First-principles data

SiC (silicon carbide) (P3m1, trigonal), -1.5% biaxial strain parallel to (0001) | PBEsol | shear modulus (Hill average): 170.7 GPa | Young's modulus (Hill average): 409.8 GPa | elastic constant C11: 521.0 GPa | elastic constant C12: 112.2 GPa | elastic constant C13: 64.95 GPa [experimental value: unstrained SiC (phase not stated): shear modulus = 190 GPa (typical value), Young's modulus = 400 GPa (fiber)]